Calculated properties

InGaZnO$_{4}$ (amorphous, low density, 4.75 g/cm³), O atom (of a hydroxyl; neighbours Zn at 1.94 Å (which has 4 O), Zn at 2.13 Å (3 O), In at 2.17 Å (6 O); H at 0.972 Å; 0.97 Å from the defect) at interstitial H (charge -1; as a hydroxyl; nearest metals Zn at 2.4 Å, In at 2.5 Å, Zn at 2.5 Å, Zn at 2.9 Å and Ga at 3.1 Å) by r2SCAN ΔSCF (remark: a learned potential made the glass; metals trap two of the electrons, and in HSE06 such forms are almost never as stable as charge +1; without the cell's charged background, about 0.2 eV higher per unit of positive charge) => O 1s BE shift vs. mean O BE of the defect-free film 2.08 eV